{"compound": "Ce7Ni3", "space_group": "P6_3mc, hexagonal", "method": "r²SCAN", "E_coh [eV/atom]": 4.31}